crystal & symmetry & case & theory & remark & total magnetization of the cell [μB] & largest on-site spin moment [μB] \\
\hline
Li2Cu2TiS4 & I-42m & neutral point defect V_Cu, 36 atoms/cell & r2SCAN+rVV10 & doubtful & 0.347 & 0.059 \\
stannite-type Cu2HgSiTe4 & - & point defect Mo_Si, 1-in-5 replacement & vdW-DF & doubtful: the moment doesn't fit the electron count, so bands are partly filled on this k-mesh & 1.75 & 1.632 \\